{"compound": "an extra Y atom in amorphous Ta75Si25", "system": "relaxed from the largest voids, mean over sites", "method": "DFT (r2SCAN)", "remark": "this method missed its lab check; a learned potential made the glass; single hops understate the barrier to diffusion", "barrier of the easiest single hop [eV]": 2.14, "solution energy at the easiest hop's saddle (against bulk Y) [eV]": 5.23}
{"compound": "an extra Sn atom in amorphous TiN", "system": "relaxed from the largest voids, mean over sites", "method": "DFT (r2SCAN)", "remark": "this method missed its lab check; a learned potential made the glass; the glass settled further at some sites; single hops understate the barrier to diffusion", "barrier of the easiest single hop [eV]": 2.43}
{"compound": "interstitial Ta in amorphous W39Si23N38", "system": "optimized from starting points in the largest free-volume pockets, avg. over sites", "method": "PBEsol on r2SCAN geometries", "remark": "the same calculation in r2SCAN missed its lab check; a learned potential made the glass; the glass settled further at some sites; other atoms move most in some hops; single hops understate the barrier to diffusion", "barrier of the easiest single hop [eV]": 1.82, "solution energy at the easiest hop's saddle (against bulk Ta) [eV]": 0.89}
{"compound": "interstitial P in amorphous TaC", "system": "optimized from starting points in the largest free-volume pockets, avg. over sites", "method": "DFT (r2SCAN)", "remark": "this method missed its lab check; a learned potential made the glass; the glass settled further at some sites; single hops understate the barrier to diffusion", "barrier of the easiest single hop [eV]": 1.50, "solution energy at the easiest hop's saddle (against bulk P) [eV]": 1.55}
{"compound": "interstitial K in amorphous W36Si14N50", "system": "optimized from starting points in the largest free-volume pockets, avg. over sites", "method": "RPBE on r2SCAN geometries", "remark": "the same calculation in r2SCAN missed its lab check; a learned potential made the glass; the glass settled further at some sites; other atoms move most in some hops; single hops understate the barrier to diffusion", "barrier of the easiest single hop [eV]": 2.43, "solution energy at the easiest hop's saddle (against bulk K) [eV]": 2.96}
{"compound": "interstitial Y in amorphous Zr41Si11N48", "system": "optimized from starting points in the largest free-volume pockets, avg. over sites", "method": "DFT (r2SCAN)", "remark": "this method missed its lab check; a learned potential made the glass; other atoms move most in some hops; single hops understate the barrier to diffusion", "barrier of the easiest single hop [eV]": 1.80}
{"compound": "interstitial P in amorphous NbN", "system": "optimized from starting points in the largest free-volume pockets, avg. over sites", "method": "RPBE on r2SCAN geometries", "remark": "the same calculation in r2SCAN missed its lab check; a learned potential made the glass; the glass settled further at some sites; single hops understate the barrier to diffusion", "barrier of the easiest single hop [eV]": 1.19, "solution energy at the easiest hop's saddle (against bulk P) [eV]": 2.07}
{"compound": "an extra K atom in amorphous WSi2", "system": "relaxed from the largest voids, mean over sites", "method": "PBEsol on r2SCAN geometries", "remark": "the same calculation in r2SCAN missed its lab check; a learned potential made the glass; other atoms move most in some hops; some hops end in hardly any well; some hops don't start from their lowest state; single hops understate the barrier to diffusion", "barrier of the easiest single hop [eV]": 0.95, "solution energy at the easiest hop's saddle (against bulk K) [eV]": 3.76}